compound, symmetry, system, method, "shortest Cd–As separation, defect charge 0 [angstrom]", displacement of Cd from the lattice site in charge state 0 [angstrom], "shortest Cd–As separation, defect charge -1 [angstrom]", displacement of Cd from the lattice site in charge state -1 [angstrom]
CuAu-ordered GaAlAs2, P-4m2, "Cd on Al's site, an ordered alloy", DD-RSH-CAM, 2.57, 0.02, 2.59, 0.01